compound & symmetry & theory & threshold energy for direct absorption of 1 per micrometer [eV] & theoretical energy difference ΔE (absorption onset minus band gap) [eV] & threshold energy for direct absorption of 10 per micrometer [eV] & α$_{dir}$(589 nm) [per μm] & photovoltaic efficiency limit of a 0.5 μm film from direct optical transitions [%] \\
\hline
Cs$_3$BSe$_3$O$_{12}$ & P2$_1$/c, #14 & r2SCAN shifted to the HSE06 gap & 6.22 & 0.69 & 7.06 & 0.00 & 0.0 \\
SnC$_5$ONH$_4$SCl & P$\bar{1}$, #2 & r2SCAN+rVV10 shifted to the HSE06 gap & 3.45 & 0.12 & 3.70 & 0.00 & 1.4 \\
Ca2La2MgTi3O12 & P21/c & r2SCAN shifted to the HSE06 gap & 3.99 & 0.48 & 4.35 & 0.00 & 0.1 \\
F$_{7}$Na$_{3}$U & Cm, No. 8 & r2SCAN+U shifted to the HSE06 gap & 4.84 & 1.26 & 7.06 & 0.00 & 0.1 \\
frolovite (Ca[B(OH)$_4$]$_2$) & - & r2SCAN+rVV10 shifted to the HSE06 gap & 8.11 & 0.37 & 9.04 & 0.00 & 0.0 \\
C$_{15}$H$_{13}$FO$_2$ & P$\bar{1}$, #2 & r2SCAN+rVV10 shifted to the HSE06 gap & 4.31 & 0.10 & 4.71 & 0.00 & 0.0 \\
Sc(NO$_3$)$_2$(OH)·3H$_2$O & P$\bar{1}$, #2 & r2SCAN+rVV10 shifted to the HSE06 gap & 5.85 & 0.25 & 6.60 & 0.00 & 0.0 \\
SiSe$_2$ & I$\bar{4}$2d, #122 & r2SCAN+rVV10 shifted to the HSE06 gap & 3.63 & 0.35 & 3.96 & 0.00 & 0.9 \\
Cs2RbSiF7 & Cmmm & r2SCAN shifted to the HSE06 gap & 8.10 & 0.35 & 9.71 & 0.00 & 0.0 \\
C$_{15}$H$_{11}$FN$_2$O$_3$S & P$\bar{1}$, #2 & r2SCAN+rVV10 shifted to the HSE06 gap & 3.50 & 0.07 & 3.60 & 0.00 & 1.3 \\
K2Mg2PoO6 & C2/m & r2SCAN shifted to the HSE06 gap & 3.87 & 0.42 & 4.00 & 0.00 & 0.2 \\
CsNp(PO4)2 & P-3 & r2SCAN shifted to the HSE06 gap & 3.12 & 0.04 & 3.92 & 0.00 & 1.6 \\
Rb4Y3ScS8 & R-3m & r2SCAN+rVV10 shifted to the HSE06 gap & 3.70 & 0.62 & 3.84 & 0.00 & 1.0 \\
InBrCl$_4$ & C2/c, #15 & r2SCAN+rVV10 shifted to the HSE06 gap & 3.98 & 0.20 & 4.29 & 0.00 & 0.0 \\
C$_{18}$H$_{18}$O$_2$ & P$\bar{1}$, #2 & r2SCAN+rVV10 shifted to the HSE06 gap & 4.66 & 0.23 & 4.90 & 0.00 & 0.0 \\
K$_3$Zn$_2$CoF$_9$ & P$\bar{3}$m1, #164 & r2SCAN+U shifted to the HSE06 gap & 6.71 & 1.64 & 7.69 & 0.00 & 0.0 \\